Compound	Space group	Case	Theory	Remark	Isotropic component of the ⁴⁵Sc hyperfine interaction [MHz]	(A∥ − a_iso)/2 for the ⁴⁵Sc nucleus [MHz]
4H-silicon carbide	P63mc, #186	F_i–Sc_Si pair, 4H polytype, charge +1, spin 1/2, on the quasi-cubic site of Si, about Cs symmetry, nucleus: Sc with 1 F at 1.88 Å, 4 C at 2.06 to 2.20 Å and 3 Si at 2.60 Å, part of the defect, 2.17 Å from the atom with the most spin	PBEsol on HSE06 geometries	transition-metal guests' couplings missed their lab check	-8.28	24.9